Calculated properties

* (010)-oriented 180° domain boundary in polar orthorhombic Hf₀.₁₂₅Zr₀.₈₇₅O₂, space group Pca2_1, phase flip of the tetragonal pattern, polar layers coincident across the wall, Pbca-like local stacking, a single random decoration of 168 lattice sites: HSE06 on r2SCAN+rVV10 geometries (remark: not checked against measurements) wall energy 8 mJ/m², mean barrier for the wall to move one step, held flat (with oxygen crossing the cation plane) 247 mJ/m²
* 180° domain wall on the (10-10) plane in wurtzite Al₀.₈₃₃Ca₀.₀₈₃Si₀.₀₈₃N, zigzag inversion domain wall IDB*, one random distribution of the alloying elements, 216 sites in the model: LDA on r2SCAN+rVV10 geometries (remark: not checked against measurements) wall energy 247 mJ/m², mean barrier for the wall to move one step, held flat 515 mJ/m²
* 180° domain wall on the (10-10) plane in wurtzite Zn₀.₇₅₀Mg₀.₂₅₀O, zigzag inversion domain wall IDB*, one random distribution of the alloying elements, 216 sites in the model: LDA on r2SCAN+rVV10 geometries (remark: not checked against measurements) wall energy 181 mJ/m², mean barrier for the wall to move one step, held flat 235 mJ/m²
* 180° domain wall on the (10-10) plane in wurtzite ZnO, IDB* zigzag inversion domain boundary, +1% biaxial strain perpendicular to the c axis: LDA on r2SCAN+rVV10 geometries (remark: not checked against measurements) wall energy 176.1 mJ/m², barrier for the whole wall to move one step 222.2 mJ/m²
* (100)-oriented 180° domain boundary in polar orthorhombic ZrO₂, space group Pca2_1, with the tetragonal pattern reversed and the polar layers in register, strained across the polar axis by 0% along a and -3% along b: r²SCAN (remark: not checked against measurements) wall energy 172.1 mJ/m², barrier for the whole wall to move one step (with oxygen crossing the cation plane) 31.2 mJ/m², change in polarization across the wall (with oxygen crossing the cation plane) 129.9 μC/cm²
* 180° (10-10) wall in R3c-structured LiNbO₃, ferroelectric X wall, ε1 = ε2 = +2% (axis 3 polar): r²SCAN (remark: not checked against measurements) wall energy 189.8 mJ/m², barrier for the whole wall to move one step 19.2 mJ/m², change in polarization across the wall 160.5 μC/cm²
* 180° (10-10) wall in R3c-structured LiTaO₃, ferroelectric X wall, ε1 = ε2 = +1% (axis 3 polar): r²SCAN (remark: not checked against measurements) wall energy 85.7 mJ/m², barrier for the whole wall to move one step 10.5 mJ/m², change in polarization across the wall 117.7 μC/cm²
* 180° domain wall on the (10-10) plane in wurtzite Al₀.₆₆₇Mg₀.₁₆₇Zr₀.₁₆₇N, zigzag inversion domain wall IDB*, one random distribution of the alloying elements, 216 sites in the model: PBEsol on r2SCAN+rVV10 geometries (remark: not checked against measurements) wall energy 161 mJ/m², mean barrier for the wall to move one step, held flat 278 mJ/m²
* (100)-oriented 180° domain boundary in polar orthorhombic Hf₀.₅Zr₀.₅O₂, space group Pca2_1, with the tetragonal pattern kept and the polar layers in register, cations ordered in planes that alternate along c, at +2% biaxial strain across the polar axis: LDA on r2SCAN+rVV10 geometries (remark: not checked against measurements; the cell's two walls differ) wall energy 218.1 mJ/m², barrier for the whole wall to move one step (with oxygen staying in its cation tetrahedron) 133.6 mJ/m²
* 180° domain wall on the (11-20) plane in wurtzite Al₀.₈₃₃Ga₀.₁₆₇N, (11-20) armchair IDB, one 240-site random-alloy cell: r2SCAN+rVV10 (remark: not checked against measurements) wall energy 316 mJ/m², mean barrier for the wall to move one step, held flat 321 mJ/m²
* (110)-oriented 180° domain boundary in polar orthorhombic Hf₀.₇₅Zr₀.₂₅O₂, space group Pca2_1, with the tetragonal pattern kept and the polar layers in register, cations ordered with one Zr in each 12-atom cell: r²SCAN (remark: not checked against measurements) wall energy 346.5 mJ/m², barrier for the whole wall to move one step (with oxygen staying in its cation tetrahedron) 56.5 mJ/m², change in polarization across the wall (with oxygen staying in its cation tetrahedron) 104.1 μC/cm²
* the 180° domain wall on (21-30) in wurtzite GaN, an IDB* with a kink every 2½ cells, whose step moves those kinks, at -1% biaxial strain across the polar axis: LDA on r2SCAN+rVV10 geometries (remark: not checked against measurements) wall energy 422.3 mJ/m², barrier for the whole wall to move one step 232.3 mJ/m²
* the 180° domain wall on (31-40) in wurtzite MgSe, an IDB* with a kink every 3½ cells, whose step moves those kinks: GGA-PBEsol (remark: not checked against measurements) wall energy 81.6 mJ/m², barrier for the whole wall to move one step 41.9 mJ/m², change in polarization across the wall 99.9 μC/cm²
* 180° domain wall on the (21-30) plane in wurtzite InN, an IDB* broken by a kink at every 2.5 cells, which steps forward by shifting these kinks along, with both directions across the polar axis strained by +2%: r²SCAN (remark: not checked against measurements; one structure has almost no gap) wall energy 209.4 mJ/m², barrier for the whole wall to move one step 106.0 mJ/m²
* 180° domain wall on the (21-30) plane in wurtzite Zn₀.₈₃₃Mg₀.₁₆₇O, kinked IDB*, kink spacing 2½ cells, migrating by kink motion, single random configuration of 216 sites: r2SCAN on r2SCAN+rVV10 geometries (remark: not checked against measurements) wall energy 182 mJ/m²
* the 180° domain wall on (10-10) in wurtzite CuBr, the zigzag inversion boundary IDB*, at +3% biaxial strain across the polar axis: LDA on r2SCAN+rVV10 geometries (remark: not checked against measurements) wall energy 25.9 mJ/m², barrier for the whole wall to move one step 75.6 mJ/m²